r2SCAN0 gives a neutral C vacancy (site 2 of 4) in Ta6NbVC4 [P3m1] (48-atom cell) (remark: doubtful: the moment doesn't fit the electron count, so bands are partly filled on this k-mesh) a calculated energy gap between occupied and unoccupied states of 0.000 eV, a total spin magnetic moment of the cell of 3.111 μB and a largest atomic spin magnetic moment of 1.174 μB. DFT (r2SCAN) gives Zn4HgCdMg2Te8 [Amm2] a calculated energy gap of 1.6 eV. r2SCAN+SOC gives a scandium-on-lutetium substitution in Ir3LuB2 [P6/mmm] (1 out of 6) an energy of substitution of 0.3 eV. HSE03 gives a (001)-oriented surface of Sn3Nb2 [Cmce] (10.6 Å slab) a density of states N(E) averaged over approximately E_F ± 0.2 eV of 0.512 states/eV per atom. hybrid DFT (HSE06) predicts that a (010)-oriented surface of In2PdLa2 [C2/m] (4.0 Å slab) has a calculated energy gap of 0.0 eV. DFT (r2SCAN) gives a neutral lithium interstitial defect in CaB2NbO6 [R-3] (40-atom host supercell) a maximum change in position of a host atom of 0.180 Å. DFT (r2SCAN) predicts that a (101)-oriented surface of Ruddlesden-Popper Fe2Sr3O6 [I4/mmm] (11.2 Å slab) (remark: not the ground state) has a WF of 3.2 eV. HSE06+D3(BJ) gives an aluminum-on-indium substitution (site 1 of 4) in In4Te2SeS [R3m] (1 out of 16) a calculated widest band gap in the vicinity of the Fermi level of 0.985 eV and a calculated energy gap between occupied and unoccupied states of 0.985 eV. HSE12s gives zircon gadolinium vanadate a net magnetic moment μ of 1.2 μ_B/atom. DFT (LDA) gives a (010)-oriented surface of Cu2La2O5 [Pbam] (5.2 Å slab) (remark: doubtful) a WF of 4.6 eV. MACE-MPA-0 (machine-learned potential) gives Cu4Ag2Ni [Cm] an E_form of 0.1 eV/atom. MS-B86bl predicts that a tellurium-on-sulfur substitution (next to 3 Co and 1 S) in CuCo3S8 [R-3] (1 out of 16) has a density of states N(E) averaged over approximately E_F ± 0.4 eV of 0.548 states/eV per atom. vdW-DF3-opt1 gives the (100) surface of TiRh5 [Cmmm] (3.8 Å film) a WF of 5.0 eV. HISS gives a (001)-oriented surface of Y2MgTe4 [C2/m] (13.1 Å slab) a calculated minimum direct band gap of 0.898 eV. DFT-PBEsol predicts that a neutral palladium antisite on the silver site in AgPdZr4 [P4/mmm] (24-atom host supercell) has a density of states N(E) averaged over approximately E_F ± 0.4 eV of 0.672 states/eV per atom. DFT (r2SCAN) predicts that a (100)-oriented surface of Cu2CaP2 [P4/nmm] (7.9 Å slab) has a specific surface energy of 0.9 J m⁻². PBEsol+SOC predicts that a neutral plutonium vacancy defect in plutonium trichloride [P63/m] (24-atom host supercell) has a total spin magnetic moment of the cell of 20.33 μB, a largest atomic spin magnetic moment of 4.200 μB and a largest magnitude of the atomic orbital moment μ_L of 3.556 μB. DFT (LDA) gives a (11-20)-oriented surface of Ca2SrN2 [P-3m1] (11.8 Å slab) (remark: doubtful: it includes the strain energy of another functional's geometry) a specific surface energy of 1.1 J m⁻². DFT-PBEsol gives In4CuAg [P4/mmm] a bulk modulus of 64 GPa. vdW-DF2 predicts that a (010)-oriented surface of lutetium pyrosilicate [P21/c] (15.9 Å slab) has an electron affinity χ of 3.3 eV. DFT-PBEsol predicts that RuNi8 [I4/mmm] has a density of states N(E) averaged over approximately E_F ± 0.4 eV of 1.474 states/eV per atom, an electron spin polarization in an energy window around E_F of -29.67 % and a largest atomic spin magnetic moment of 0.960 μB. PBEsol+DMFT gives a neutral Ca interstitial in CaFe4Sb12 [Im-3] (34-atom cell) a largest screened d-shell local moment in the paramagnetic phase of 0.483 μB and a maximum instantaneous local moment of a d shell of 1.716 μB. DFT (r2SCAN) predicts that Hf substituting for Ti in ZrTiCu [P4/nmm] (1 in 8) has an a of 3.094 Å, a unit-cell edge length c of 10.89 Å, an average distance from the impurity site to the 8 nearest atoms of 2.818 Å and a ΔV_atom/V_atom of 1.345 %. HISS predicts that a 2D sheet of vanadium diselenide [R3m] (1-layer) has a calculated energy gap of 1.0 eV. MS0 gives Al2InSe3 [C2/m] (remark: doubtful: it includes the strain energy of another functional's geometry) an E_form of -0.7 eV/atom. r2SCAN+rVV10 predicts that the (100) surface of NaOsO3 [Pnma] (8.0 Å film) has a density of states N(E) averaged over approximately E_F ± 0.4 eV of 0.573 states/eV per atom. DFT (r2SCAN) gives the (110) surface of HfPdAgIn [F-43m] (4.7 Å film) an average nearest-neighbor distance of 2.764 Å, a film thickness t from the outermost nuclear positions of 3.330 Å and a minimum interatomic distance of 2.624 Å. r2SCAN+D3(BJ) gives PtSnVSe6 [Cm] a volume per atom of 22 Å^3/atom. DFT (LDA) gives a (11-20)-oriented surface of ZnCaSi [P63/mmc] (6.3 Å slab) a WF of 4.0 eV. r2SCAN+D3(BJ)-ATM predicts that a neutral Mg-on-Pt antisite (next to 5 Mg and 4 Zr) in Mg3ZrPt2 [Pmc21] (24-atom cell) has a density of states N(E) averaged over approximately E_F ± 0.4 eV of 0.487 states/eV per atom. DFT-PBEsol gives an antimony-on-niobium substitution (site 3 of 3) in Nb4Ti2N3 [Cm] (1 out of 12) a density of states N(E) averaged over approximately E_F ± 0.4 eV of 0.470 states/eV per atom. DFT-PBEsol predicts that a (10-11)-oriented surface of Ir3Ru [P63/mmc] (9.6 Å slab) has a specific surface energy of 3.2 J m⁻².